How well do first-principles methods describe 1T-Lu2CCl2 (P-3m1)?

### Lattice constant a
| source | value | notes |
|---|---|---|
| rVV10 | 3.616 Å | calculated |
| expt. | 3.597 Å | 1T |

### Lattice constant c
| source | value | notes |
|---|---|---|
| rVV10 | 9.06 Å | calculated |
| expt. | 9.092 Å | 1T |